Calculated properties

According to PET-OMat-S (machine-learned potential), monoclinic IrRu3Si4 [Pm] has an enthalpy of formation of -0.61 eV atom⁻¹. At the SevenNet-l3i5 (machine-learned potential) level, orthorhombic NaLaHf2O6 [Amm2] (starting from the Amm2 structure) shows an enthalpy of formation of -3.26 eV atom⁻¹. According to r2SCAN, trigonal Ga6AsSb5 [P3m1] (remark: doubtful: it includes the strain energy of another functional's geometry) has an enthalpy of formation of -0.24 eV atom⁻¹. According to PBEsol, monoclinic Li6S2HCl [C2] has an enthalpy of formation of -1.11 eV atom⁻¹.